- α-cristobalite SiO2(101) with 4.9 single silanols per nm², reaction O-H* + SiF4 → O-SiF3* + HF (first ligand exchange), 1.63 nm² cell: r2SCAN+rVV10 (remark: this method missed its lab check on barriers) energy barrier relative to the adsorbed reactants 0.79 eV, saddle-point energy relative to the reactant asymptote 0.44 eV, reverse activation energy relative to the adsorbed products 0.77 eV, overall ΔE‡ including the desorption step (greatest rise from any state to any that follows it) 0.79 eV
- SnO2(110) (rutile, P4_2/mnm, clean surface), etch step CH2F2(g) → CH2F (on 1 O and 1 Sn) + F (on 1 Sn) (CH2F2 breaking its C-F bond), computational cell spanning 1.29 nm² in the surface plane: HSE06-D3(BJ)//r2SCAN+rVV10 (remark: not checked against measurements; sensitive to the slab's thickness) activation barrier relative to the adsorbed reactants 1.24 eV, saddle-point energy relative to the separated-reactant asymptote 0.46 eV, reverse activation energy 2.71 eV
- Ge(110)-H surface, reaction Ga(CH3)3(g) + H* → Ga(CH3)2* + CH4(g) (exchange with a surface group; the two bonds swap partners) at a surface Ge atom, cell cross-section 1.36 nm² parallel to the surface: r2SCAN+rVV10 (remark: not checked against measurements) activation barrier relative to the adsorbed state 1.03 eV, ΔETS with reactants at infinite separation as reference 0.59 eV, reverse activation energy from the adsorbed products 1.82 eV, Ea,overall incl. desorption (largest energy increase from any state to a later one) 1.03 eV
- hydroxylated α-Al2O3(1-102) (4.1 nm⁻² terminal OH, 4.1 nm⁻² bridging OH), etch step *Al + *OH + HF(g) + HF(g) → *Al-F + HF(g) + H2O(g) (HF turning OH into H2O, with a second HF as the proton's relay), computational cell spanning 1.22 nm² in the surface plane: r2SCAN+rVV10 (remark: not checked against measurements; a higher saddle may lie on the way; a lower path may exist; the saddle covers only a later part of the step) barrier height above the first point on the reaction path 0.66 eV, saddle-point energy relative to the separated-reactant asymptote -2.09 eV, effective activation energy Ea,eff (largest rise from any state to any subsequent state, desorption included) 3.03 eV
- Si(111), with one F on each top Si atom, etch step (*Si)3Si• + PF5(g) → (*Si)3SiF + PF4(g) (the dangling bond taking F from PF5), 1.15 nm² cell: HSE06-D3(BJ)//r2SCAN+rVV10 with a ωB97M-V cluster correction (remark: r2SCAN+rVV10 missed its lab check on barriers; semilocal DFT tends to lower or remove radicals' barriers) activation barrier relative to the adsorbed state 1.07 eV, reverse activation energy from the adsorbed products 1.12 eV, Ea,overall (largest rise from any state to a later one, incl. desorption) 1.07 eV
- bare m-WO3(001) surface, ligand transfer O* + SO2Cl2 → O-SO2Cl* + Cl*, which hands Cl to a top W atom (originally bonded to 5 O), simulation cell with a 1.08 nm² cross-section parallel to the surface: RPBE//r2SCAN+rVV10 (remark: not checked against measurements) activation barrier relative to the adsorbed state 2.08 eV, saddle-point energy relative to the separated reactants 2.41 eV, reverse activation energy 1.54 eV, Ea,overall (largest rise from any state to a later one) 2.41 eV
- 2×1 reconstruction of the clean Si(001) surface, reaction SnH4(g) → SnH3* + H* (dissociative adsorption) at neighbouring atoms of two dimers in one row (bare Ge and bare Ge), cell cross-section 2.36 nm² parallel to the surface: RPBE//r2SCAN+rVV10 (remark: r2SCAN+rVV10 missed its lab check on barriers; a barrierless path may exist; a state with two lone dangling bonds may have a lower, spin-polarized form) activation barrier relative to the adsorbed state 0.23 eV
- bare GaP(110), etch step *GaF2 + HF(g) → *GaF2-F + H (on 1 P), where F is shared with Ga (HF splitting its H-F bond; once the site has reacted with 2 HF), 1.25 nm² cell: HSE06-D3(BJ)//r2SCAN+rVV10 (remark: not checked against measurements; a barrierless path may exist) forward barrier measured from an intermediate 0.61 eV, saddle-point energy relative to the separated reactants -0.60 eV, barrier for the reverse step, starting from an intermediate 0.69 eV
- β-Si3N4(0001) surface with 6.0 Si-H and 6.0 NH groups per nm², etch step (*N)2(*NH)SiH + H2O(g) → (*N)(*NH)SiH(OH) + *NH (H2O breaking the Si-N back bond (to *N)), computational cell spanning 1.50 nm² in the surface plane: HSE06-D3(BJ)//r2SCAN+rVV10 with a CCSD(T) cluster correction (remark: r2SCAN+rVV10 missed its lab check on barriers) activation barrier relative to the adsorbed reactants 1.58 eV, saddle-point energy relative to the separated-reactant asymptote 1.22 eV, reverse activation energy 0.56 eV, overall activation barrier ΔE‡ (largest uphill difference between any state and a subsequent one) 1.58 eV
- fluorinated bixbyite In2O3(111) (F: 10.1 nm⁻²), etch step *InF3 + *O + HF(g) + HF(g) → *InF3-F + *O-H + HF(g) (HF splitting its H-F bond over InF3 and O, with a second HF as the proton's relay), at a site with one In that starts bonded to O at 2.09, O at 2.17, O at 2.29, F at 2.11, F at 2.16 and F at 2.24 Å, 1.78 nm² cell: r2SCAN+rVV10 (remark: not checked against measurements; a higher saddle may lie on the way; a lower path may exist; a surface atom is also pulled from its site; the saddle covers only a later part of the step; the surface has many forms, and lower ones may exist) activation barrier relative to the adsorbed reactants 1.22 eV, saddle-point energy relative to the separated-reactant asymptote -0.39 eV, effective activation energy Ea,eff (largest rise from any state to any subsequent state, desorption included) 1.29 eV
- clean (110)-oriented InAs surface, reaction Te(C2H5)2(g) → TeC2H5* + C2H5* (dissociative adsorption; TeC2H5 goes to the In atom and C2H5 to the As atom) at two bonded surface atoms (bare In and bare As), cell cross-section 1.57 nm² parallel to the surface: HSE06-D3(BJ)//r2SCAN+rVV10 (remark: r2SCAN+rVV10 missed its lab check on barriers) activation barrier relative to the adsorbed state 1.99 eV, ΔETS with reactants at infinite separation as reference 0.38 eV, reverse activation energy 2.23 eV
- hydroxylated hexagonal La2O3(0001), with 10.0 OH per nm², reaction O-H* + InMe3 → O-InMe2* + CH4 (first ligand exchange), 1.20 nm² cell: RPBE//r2SCAN+rVV10 (remark: r2SCAN+rVV10 missed its lab check on barriers) activation barrier relative to the adsorbed state 0.97 eV, ΔETS with reactants at infinite separation as reference 0.57 eV
- α-AlF3(01-12) with one extra AlF3 formula unit, ligand transfer F* + B(CH3)3 → CH3* + BF(CH3)2, which hands CH3 to the added Al atom (originally bonded to 5 F), simulation cell with a 1.92 nm² cross-section parallel to the surface: RPBE//r2SCAN+rVV10 (remark: r2SCAN+rVV10 missed its lab check on barriers; a higher saddle may lie on the way; the saddle covers only a later part of the step) activation barrier relative to the adsorbed state 0.67 eV, saddle-point energy relative to the separated reactants 0.94 eV, Ea,overall (largest rise from any state to a later one, incl. desorption) 0.94 eV
- GaF3(01-12) at its fivefold site, ligand transfer F* + BCl3 → Cl* + BFCl2, which hands Cl to a top Ga atom (originally bonded to 5 F; already with 1 Cl in place of as many F), simulation cell with a 2.01 nm² cross-section parallel to the surface: HSE06-D3(BJ)//r2SCAN+rVV10 (remark: r2SCAN+rVV10 missed its lab check on barriers; other bonds change too) forward barrier measured from an intermediate 0.34 eV, saddle-point energy relative to the separated reactants -0.88 eV, barrier for the reverse step, starting from an intermediate 0.30 eV
- amorphous Si44O66 cell representing SiOₓ at x = 1.5, reaction Si-O + NH3 → Si-NH2 + H-O of one molecule with one Si-O bond, arithmetic mean across 3 typical bonds: r2SCAN on r2SCAN+rVV10 geometries (remark: barely checked against measurements; the glass is a bond-switching model; probably about 0.2 eV too low, to judge by coupled cluster on molecules; at some sites it includes the molecule's move from another atom, where it may react more easily) barrier height from the molecule's lowest-energy configuration adjacent to the bond 2.37 eV
- clean MgO(100) slab, ligand transfer O* + SiF4 → O-SiF3* + F*, which hands F to a top Mg atom (originally bonded to 5 O), simulation cell with a 1.41 nm² cross-section parallel to the surface: ωB97M-V//r2SCAN+rVV10 (remark: not checked against measurements; a higher saddle may lie on the way; a lower path may exist; the saddle covers only a later part of the step; the saddle may be that of another motion) activation barrier relative to the adsorbed state 2.05 eV, saddle-point energy relative to the separated reactants 0.18 eV, Ea,overall (largest rise from any state to a later one) 2.05 eV
- amorphous Si2N2O with 1.7 NH2, 3.4 OH and 3.4 NH per nm², etch step (*NH)2(*O)Si(OH) + H2O(g) + H2O(g) → (*NH)(*O)Si(OH)2 + *NH2 + H2O(g) (H2O breaking the Si-N back bond, with a second H2O as the proton's relay), at the Si that starts bonded to O at 1.62, O at 1.66, N at 1.70 and N at 1.73 Å, whose 1.73 Å bond breaks, 1.18 nm² cell: r2SCAN+rVV10 (remark: this method missed its lab check on barriers; its edge-sharing tetrahedra may be unusually reactive; one patch of a glass that a learned potential made; one site of one small amorphous model; the surface is metastable, as it has a lower form) activation barrier relative to the adsorbed reactants 1.37 eV, saddle-point energy relative to the separated-reactant asymptote -0.12 eV, reverse activation energy relative to the adsorbed products 1.50 eV